Q: What does LAK on r2SCAN geometries give for an O atom (bonded to 2 Ga and 1 Zn; 3.12 Å from the defect) at an O vacancy with one H 2.2 Å away (charge -1; as H on metal; the missing O was bonded to 1 Ga and 2 Zn; the metals nearest to the vacant site are Zn at 1.6 Å, Ga at 1.7 Å, Zn at 1.7 Å, Zn at 2.7 Å and Zn at 3.3 Å) in amorphous InGaZnO4 (remark: such values missed their lab check; a learned potential made the glass; it may ionize in a larger cell; metals trap two of the electrons, and in HSE06 such forms are almost never as stable as charge +1)?
A: The ¹⁷O quadrupolar coupling constant C_Q is 4.25 MHz.

Task: estimate the HSE06 on r2SCAN geometries result for an O atom (bonded to 1 In and 2 Ga; 3.56 Å from the defect) at interstitial H (charge -1; as H on metal; nearest metals Zn at 1.6 Å, Ga at 1.8 Å, In at 3.1 Å, In at 3.3 Å and In at 3.3 Å) in amorphous indium gallium zinc oxide with an atomic ratio of In:Ga:Zn = 3:1:1 (remark: such values missed their lab check; a learned potential made the glass; usually not the lowest form at this charge).
Answer: ¹⁷O quadrupolar coupling constant C_Q 3.68 MHz

Q: What does HSE06 on r2SCAN geometries give for an O atom (bonded to 2 In and 1 Zn; 1.90 Å from the defect) at interstitial H (charge +1; as a hydroxyl; nearest metals Zn at 2.5 Å, Zn at 2.5 Å, In at 2.6 Å, In at 2.7 Å and In at 2.8 Å) in amorphous indium gallium zinc oxide with an atomic ratio of In:Ga:Zn = 1:3:2 (remark: such values missed their lab check; a learned potential made the glass)?
A: The ¹⁷O quadrupolar coupling constant C_Q is 4.15 MHz.

Q: What does r2SCAN with semicore states give for an O atom (bonded to 2 In and 2 Zn at 1.91 to 2.23 Å) (the higher in coupling of 2 such) in amorphous indium gallium zinc oxide with an atomic ratio of In:Ga:Zn = 5:1:3 (melt-quench model no. 5, without defects) (remark: such values missed their lab check; a learned potential made the glass)?
A: The ¹⁷O quadrupolar coupling constant C_Q is 1.02 MHz.

Q: What does HSE06 on r2SCAN geometries give for an O atom (neighbours Ga at 1.83 Å (which has 4 O), Ga at 1.85 Å (4 O), Zn at 1.97 Å (4 O); 3.06 Å from the defect) at an O vacancy (charge +2; the missing O was bonded to 3 Ga; nearest metals Ga at 2.7 Å, Ga at 2.7 Å, Ga at 3.3 Å, Zn at 3.3 Å and Ga at 3.3 Å) in amorphous Ga-Zn oxide (Ga:Zn = 2:1) (remark: such values missed their lab check; a learned potential made the glass)?
A: The ¹⁷O quadrupolar coupling constant C_Q is 5.93 MHz and the quadrupolar asymmetry parameter η_Q is 0.63.

Task: estimate the LAK on r2SCAN geometries result for an O atom (bonded to 4 In; to 3 In without the defect; 2.37 Å from the defect) at interstitial H (charge -1; as H on metal; nearest metals In at 1.9 Å, In at 1.9 Å, In at 2.3 Å, In at 3.0 Å and Zn at 3.6 Å) in amorphous In-Zn oxide (In:Zn = 5:1) (remark: such values missed their lab check; a learned potential made the glass; usually not the lowest form at this charge).
Answer: ¹⁷O quadrupolar coupling constant C_Q -1.73 MHz

Q: What does HSE06 on r2SCAN geometries give for an O atom (neighbours In at 2.06 Å (which has 4 O), In at 2.15 Å (6 O), In at 2.29 Å (6 O); 2.64 Å from the defect) at interstitial H (charge -1; as H on metal; nearest metals Zn at 1.8 Å, In at 2.0 Å, In at 2.1 Å, Zn at 2.9 Å and Zn at 2.9 Å) in indium zinc oxide (amorphous, 1 In per 2 Zn) (remark: such values missed their lab check; a learned potential made the glass; usually not the lowest form at this charge; includes a lasting rearrangement of the glass)?
A: The ¹⁷O quadrupolar coupling constant C_Q is 5.17 MHz and the quadrupolar asymmetry parameter η_Q is 0.47.

Q: What does LAK on r2SCAN geometries give for an O atom (bonded to 2 In and 2 Ga; 3.48 Å from the defect) at interstitial H (charge -1; as a hydroxyl; nearest metals In at 2.5 Å, In at 2.6 Å, In at 2.7 Å, Ga at 2.8 Å and Ga at 3.1 Å) in indium gallium oxide (amorphous, 2 In per 1 Ga) (remark: such values missed their lab check; a learned potential made the glass; metals trap two of the electrons, and in HSE06 such forms are almost never as stable as charge +1; includes a lasting rearrangement of the glass)?
A: The ¹⁷O quadrupolar coupling constant C_Q is 1.24 MHz.

Task: estimate the LAK on r2SCAN geometries result for an O atom (bonded to 3 Ga; 2.93 Å from the defect) at an O vacancy with one H 2.1 Å away (charge -1; as H on metal; the missing O was bonded to 3 Ga; the metals nearest to the vacant site are Ga at 1.5 Å, Ga at 1.6 Å, Ga at 2.1 Å, Ga at 3.2 Å and Zn at 3.3 Å) in gallium zinc oxide (amorphous, 5 Ga per 1 Zn) (remark: such values missed their lab check; a learned potential made the glass; metals trap two of the electrons).
Answer: ¹⁷O quadrupolar coupling constant C_Q 5.84 MHz

Q: What does HSE06 on r2SCAN geometries give for an O atom (bonded to 3 In; to 4 In without the defect; 2.35 Å from the defect) at an O vacancy (charge +2; the missing O was bonded to 3 In; nearest metals In at 2.0 Å, In at 2.5 Å, In at 3.4 Å, In at 3.5 Å and In at 3.7 Å) in indium zinc oxide (amorphous, 2 In per 1 Zn) (remark: such values missed their lab check; a learned potential made the glass)?
A: The ¹⁷O quadrupolar coupling constant C_Q is 5.48 MHz.

Task: estimate the HSE06 on r2SCAN geometries result for an O atom (bonded to 2 In, 1 Ga and 1 Zn; 3.04 Å from the defect) at an O vacancy holding one H (charge -1; as H on metal; the missing O was bonded to 2 In, 1 Ga and 1 Zn; nearest metals In at 1.7 Å, Zn at 2.2 Å, Ga at 2.3 Å, In at 3.1 Å and Ga at 3.4 Å) in amorphous In-Ga-Zn oxide (In:Ga:Zn = 2:3:1) (remark: such values missed their lab check; a learned potential made the glass; it may ionize in a larger cell; metals trap two of the electrons, and in HSE06 such forms are almost never as stable as charge +1).
Answer: ¹⁷O quadrupolar coupling constant C_Q -2.98 MHz

Q: What does r2SCAN with semicore states give for an O atom (bonded to 2 In, 1 Ga and 1 Zn at 1.94 to 2.43 Å) in amorphous indium gallium zinc oxide with an atomic ratio of In:Ga:Zn = 4:1:1 (melt-quench model no. 5, without defects) (remark: such values missed their lab check; a learned potential made the glass)?
A: The ¹⁷O quadrupolar coupling constant C_Q is -2.35 MHz.

Task: estimate the LAK on r2SCAN geometries result for an O atom (bonded to 2 In and 1 Ga at 1.84 to 2.14 Å) in amorphous indium gallium zinc oxide with an atomic ratio of In:Ga:Zn = 10:1:1 (melt-quench model no. 5, without defects) (remark: such values missed their lab check; a learned potential made the glass).
Answer: ¹⁷O quadrupolar coupling constant C_Q 4.33 MHz

Q: What does LAK on r2SCAN geometries give for an O atom (bonded to 3 Ga; 3.31 Å from the defect) at interstitial H (charge -1; as a hydroxyl; nearest metals Ga at 2.3 Å, Ga at 2.5 Å, Ga at 2.5 Å, Zn at 3.0 Å and Zn at 3.5 Å) in amorphous Ga-Zn oxide (Ga:Zn = 1:2) (remark: such values missed their lab check; a learned potential made the glass; metals trap two of the electrons, and in HSE06 such forms are almost never as stable as charge +1)?
A: The ¹⁷O quadrupolar coupling constant C_Q is 5.73 MHz.

Task: estimate the DFT (r2SCAN) result for an O atom (bonded to 3 In and 1 Ga; to 4 In without the defect; 3.54 Å from the defect) at interstitial H (charge -1; as a hydroxyl; nearest metals Ga at 2.4 Å, Ga at 2.6 Å, Ga at 2.6 Å, In at 2.7 Å and In at 3.4 Å) in indium gallium oxide (amorphous, 1 In per 1 Ga) (remark: such values missed their lab check; a learned potential made the glass; metals trap two of the electrons, and in HSE06 such forms are almost never as stable as charge +1).
Answer: ¹⁷O quadrupolar coupling constant C_Q 3.17 MHz and quadrupolar asymmetry parameter η_Q 0.24

Task: estimate the DFT (r2SCAN) result for an O atom (bonded to 3 Ga; 3.21 Å from the defect) at an O vacancy (charge +2; the missing O was bonded to 2 Ga; nearest metals Ga at 2.5 Å, Ga at 2.9 Å, Ga at 3.2 Å, Ga at 3.4 Å and Ga at 3.6 Å) in non-crystalline Ga2O3 (remark: such values missed their lab check; a learned potential made the glass; includes a lasting rearrangement of the glass).
Answer: ¹⁷O quadrupolar coupling constant C_Q 4.15 MHz and quadrupolar asymmetry parameter η_Q 0.83

Q: What does DFT (r2SCAN) give for an O atom (bonded to 2 Ga and 1 Zn; 2.80 Å from the defect) at an O vacancy holding two H (charge 0; as two H on metals; the missing O was bonded to 2 Ga and 1 Zn; nearest metals Ga at 1.7 Å, Ga at 2.0 Å, Zn at 2.4 Å, Zn at 3.0 Å and Zn at 3.3 Å) in gallium zinc oxide (amorphous, 1 Ga per 1 Zn) (remark: such values missed their lab check; a learned potential made the glass)?
A: The ¹⁷O quadrupolar coupling constant C_Q is 5.26 MHz and the quadrupolar asymmetry parameter η_Q is 0.16.

Task: estimate the HSE06 on r2SCAN geometries result for an O atom (bonded to 1 In, 1 Ga and 1 Zn; 3.83 Å from the defect) at an O vacancy holding one H (charge -1; as H on metal; the missing O was bonded to 3 In and 1 Zn; nearest metals In at 2.1 Å, Zn at 2.3 Å, In at 2.4 Å, In at 2.4 Å and In at 3.1 Å) in amorphous indium gallium zinc oxide with an atomic ratio of In:Ga:Zn = 1:3:6 (remark: such values missed their lab check; a learned potential made the glass; it may ionize in a larger cell; metals trap two of the electrons, and in HSE06 such forms are almost never as stable as charge +1).
Answer: ¹⁷O quadrupolar coupling constant C_Q 4.98 MHz

Q: What does LAK on r2SCAN geometries give for an O atom (bonded to 3 In and 1 Ga at 2.05 to 2.20 Å) in amorphous indium gallium zinc oxide with an atomic ratio of In:Ga:Zn = 3:2:1 (melt-quench model no. 7, without defects) (remark: such values missed their lab check; a learned potential made the glass)?
A: The ¹⁷O quadrupolar coupling constant C_Q is -1.95 MHz.

Task: estimate the r2SCAN with semicore states result for an O atom (bonded to 3 In and 1 Zn at 2.01 to 2.22 Å) in amorphous indium gallium zinc oxide with an atomic ratio of In:Ga:Zn = 5:1:6 (melt-quench model no. 7, without defects) (remark: such values missed their lab check; a learned potential made the glass).
Answer: ¹⁷O quadrupolar coupling constant C_Q 1.62 MHz

Q: What does HSE06 on r2SCAN geometries give for an O atom (bonded to 2 In and 1 Ga; 2.13 Å from the defect) at an O vacancy with two H 3.5 and 4.1 Å away (charge 0; as two H on metals; the missing O was bonded to 1 In and 2 Ga; the metals nearest to the vacant site are Ga at 2.0 Å, In at 2.0 Å, Ga at 2.3 Å, In at 3.0 Å and In at 3.5 Å) in indium gallium oxide (amorphous, 1 In per 2 Ga) (remark: such values missed their lab check; a learned potential made the glass)?
A: The ¹⁷O quadrupolar coupling constant C_Q is 6.23 MHz.

Q: What does LAK on r2SCAN geometries give for an O atom (bonded to 1 In, 1 Ga and 1 Zn; 3.55 Å from the defect) at an O vacancy (charge +2; the missing O was bonded to 3 In and 1 Zn; nearest metals Zn at 2.0 Å, In at 2.2 Å, In at 2.6 Å, Zn at 2.8 Å and In at 3.2 Å) in amorphous indium gallium zinc oxide with an atomic ratio of In:Ga:Zn = 2:1:2 (remark: such values missed their lab check; a learned potential made the glass)?
A: The ¹⁷O quadrupolar coupling constant C_Q is 4.08 MHz.

Task: estimate the LAK on r2SCAN geometries result for an O atom (bonded to 2 In and 1 Ga; 3.05 Å from the defect) at interstitial H (charge -1; as a hydroxyl; nearest metals Zn at 2.7 Å, In at 2.7 Å, In at 3.1 Å, Zn at 3.2 Å and Ga at 3.3 Å) in amorphous In-Ga-Zn oxide (In:Ga:Zn = 1:4:1) (remark: such values missed their lab check; a learned potential made the glass; metals trap two of the electrons, and in HSE06 such forms are almost never as stable as charge +1).
Answer: ¹⁷O quadrupolar coupling constant C_Q 4.35 MHz

Q: What does LAK on r2SCAN geometries give for an O atom (bonded to 2 In and 1 Ga; 3.36 Å from the defect) at an O vacancy holding one H (charge +1; as H on metal; the missing O was bonded to 1 In and 2 Ga; nearest metals Ga at 1.7 Å, Ga at 1.8 Å, In at 2.6 Å, Ga at 3.3 Å and In at 3.7 Å) in indium gallium oxide (amorphous, 1 In per 5 Ga) (remark: such values missed their lab check; a learned potential made the glass)?
A: The ¹⁷O quadrupolar coupling constant C_Q is 4.97 MHz.

Q: What does HSE06 on r2SCAN geometries give for an O atom (bonded to 1 In and 2 Ga; 3.58 Å from the defect) at interstitial H (charge -1; as H on metal; nearest metals Ga at 1.6 Å, Ga at 2.7 Å, Zn at 2.7 Å, Zn at 3.0 Å and Zn at 3.3 Å) in amorphous indium gallium zinc oxide with an atomic ratio of In:Ga:Zn = 1:2:1 (remark: such values missed their lab check; a learned potential made the glass; usually not the lowest form at this charge)?
A: The ¹⁷O quadrupolar coupling constant C_Q is 5.29 MHz.